Mo4ZrHfO16 (C2/m), +3% uniaxial deformation along [100] by DFT-PBEsol → lattice constant a 15.12 Å, unit-cell edge length b 5.932 Å, lattice constant c 9.905 Å, density 4.115 g/cm^3, mean distance to the closest neighbouring atom 1.787 Å, smallest first-neighbour distance of zirconium 2.069 Å
Ga2AgCuSe4 (C2) by hybrid DFT (HSE06) → calculated energy gap 1.32 eV